DFT results

rev-vdW-DF2 on r2SCAN+rVV10 geometries run on phosphosilicate glass with one P to eight Si (modelled as Si32P4O74), reaction P-O + H2S → P-SH + H-O of one molecule with one P-O bond, at one 1.58 Å bond picked as typical, with the attacked P bonded to 4 O, and the leaving O to 2 P at an angle of 132° to the bond (remark: the same calculation in r2SCAN+rVV10 missed its lab check on reaction energies; the glass is a bond-switching model) finished: reaction energy (from the free gas and the empty glass, negative if favourable) = 1.26 eV
r2SCAN+rVV10 run on Si(100)-(2×1) slab fully Cl-capped at the dimers, one Cl per dimer atom, etch step (*O)(*Si)(*SiCl)SiCl + Cl(g) → Si-Cl-Si, with the radical bridging the two atoms whose bond has parted (Cl• breaking the Si-Si dimer bond; O inserted in one of its back bonds), 1.18 nm² cell (remark: not checked against measurements; the product isn't quite the equation's; without the halogen atom's spin-orbit coupling) finished: reaction energy (from the separated reactants to the product, at the best site found) = -1.99 eV
rev-vdW-DF2 run on elementary step NH* → H* + N* on NH/Ru(10-15) (8.9 NH nm⁻² preadsorbed), 1.35 nm² cell (remark: not checked against measurements; the layer rearranges into a higher form than its reference, and a lower one may exist) finished: reaction energy (each species adsorbed separately) = 0.00 eV
r2SCAN+rVV10//rev-vdW-DF2 run on the reaction CH3CH2OH* → CH3CHOH* + H* on Ir(111) precovered with 1.9 (EtCp) per nm², 1.61 nm² cell (remark: not checked against measurements) finished: reaction energy (each species adsorbed separately) = -0.16 eV
r2SCAN+rVV10 run on hydroxylated monoclinic HfO2(-111) with 2.3 terminal and 2.3 bridging OH/nm², reaction O-H* + SiMe3(NHSiMe3) → O-SiMe3* + SiMe3(NH2) (first ligand exchange), 1.31 nm² cell (remark: not checked against measurements; other bonds change too) finished: reaction energy (from the separated reactants to the separated products) = -0.92 eV, reaction energy (from the separated reactants to the adsorbed products, before desorption) = -2.21 eV, desorption energy of the gaseous product = 1.29 eV
rev-vdW-DF2 run on reaction AlH(acac)* → Al(acac)* + H* on Al/Ru-terminated RuAl(110), acac: acetylacetonate (remark: this method puts whole depositions too far uphill) finished: reaction energy (each species adsorbed separately) = 0.19 eV
HSE06-D3(BJ)//r2SCAN+rVV10 run on OH-terminated α-cristobalite SiO2(101), 4.9 single SiOH/nm², reaction O-Mn(C5H5)* + H2O + H2O → O-Mn(OH)* + CpH + H2O (co-reactant's ligand exchange; following O-H* + MnCp2 → O-Mn(C5H5)* + CpH; the grafted Mn is bonded to one O and one OH of the surface), 1.63 nm² cell (remark: not checked against measurements; a second program differs on some of this step's energies; the reference surface isn't in its lowest form; the reference surface relaxed to a lower form) finished: reaction energy (from the separated reactants to the separated products) = 0.20 eV, reaction energy (from the separated reactants to the adsorbed products, before desorption) = -0.93 eV, desorption energy of both gaseous products = 1.13 eV
optB88-vdW//rev-vdW-DF2 run on dissociation of adsorbed Si2H6 into adsorbed SiH3SiH2 and H on Cl-precovered Rh(211) (5.6 Cl atoms per nm²), 1.07 nm² cell (remark: not checked against measurements; an adsorbed state may be short-lived; only a state on top of the layer, and a chemisorbed one may have been missed; it may split as it lands; a bond is so stretched that an adsorbate may be little more than its pieces) finished: reaction energy (each species adsorbed separately) = -1.64 eV